Task: estimate the hybrid DFT (HSE06) result for Co2VSi3 (P-4m2).
Answer: second-order elastic constant C33 334.2 GPa, second-order elastic constant C44 113.4 GPa, Poisson's ratio (Voigt–Reuss–Hill average) 0.301, v_L (polycrystal) 7.737 km/s, transverse sound velocity v_t of the polycrystalline aggregate 4.130 km/s and θ_D from the mean sound velocity 588.7 K

Q: What does PET-MAD-S 1.6 (machine-learned potential) give for Cs4SiCN4 (C2/m) (remark: without LO-TO splitting)?
A: The highest-frequency Γ mode without LO–TO splitting is 1923 cm^-1.

Q: What does hybrid DFT (HSE06) give for Ba2MgSeO6 (Fm-3m) (remark: without LO-TO splitting)?
A: The highest-frequency Γ mode without LO–TO splitting is 704 cm^-1.

Task: estimate the TM result for copper germanium sulphide (Imm2) (uniaxial strain ∥ [010]: -0.75%).
Answer: density of states N(E) averaged over approximately E_F ± 0.2 eV 0.078 states/eV per atom

Q: What does hybrid DFT (HSE06) give for Y4Ir2AgAuC2 (I4/mmm) (remark: doubtful: it includes the strain energy of another functional's geometry)?
A: The enthalpy of formation is -0.73 eV/atom.

Task: estimate the DFT (PBEsol) result for Sr2Bi2O2Te3 (C2/m).
Answer: modulus of rigidity (Hill average) 18.82 GPa, Young's modulus E in the Hill approximation 47.97 GPa, Poisson's ratio (Voigt–Reuss–Hill average) 0.274, v_L (polycrystal) 2.987 km/s and transverse sound velocity v_t of the polycrystalline aggregate 1.666 km/s

Q: What does DFT (PBEsol) give for Ca2Ir3As (R-3m) (remark: without LO-TO splitting)?
A: The highest-frequency Γ mode without LO–TO splitting is 257 cm^-1.

Task: estimate the MACE-MPA-0 (machine-learned potential) result for Mo3Ir (Pm-3n) (remark: without LO-TO splitting).
Answer: highest-frequency Γ mode without LO–TO splitting 155 cm^-1

Q: What does r2SCAN+D3(BJ) give for gallium orthovanadate (C2/m)?
A: The hole effective mass (harmonic mean over directions) is 2.059 m₀.

Q: What does DFT (r2SCAN) give for ordered MgSe0.75Te0.25 (Cm) (uniaxial strain ∥ [010]: +0.5%)?
A: The calculated bandgap is 2.70 eV.

Task: estimate the DFT (PBEsol) result for ordered Na0.8Li0.2I (Immm).
Answer: m_e* 0.26 m₀

Q: What does PET-OMAD-S (machine-learned potential) give for Ta4Nb2V (Cmmm)?
A: The modulus of rigidity (Hill average) is 48.26 GPa, the Young's modulus E in the Hill approximation is 132.6 GPa, the maximum zone-centre vibrational frequency of the computational cell is 302.6 cm^-1, the energy of mixing ΔE_mix (reference states: Ta4V3 and Ta4Nb3, both in space group P6/mmm) is 6.415 meV per atom, the Poisson's ratio (Voigt–Reuss–Hill average) is 0.374 and the v_L (polycrystal) is 4.256 km/s.